| Formula | Case | Theory | Ground-state Bader charge of Be [e] |
|---|---|---|---|
| α-GaN | nearest-neighbor B_Ga–Be_i pair, charge 0, atom: Be with 2 N at 1.64 to 1.66 Å, 1 B at 2.00 Å and 1 Ga at 2.09 Å, part of the defect | DFT (r2SCAN) | 1.60 |